Computed values

[r2SCAN+D4] Al1 S1 [R3m, no. 160]: G-modulus = 21 GPa, elastic modulus = 51 GPa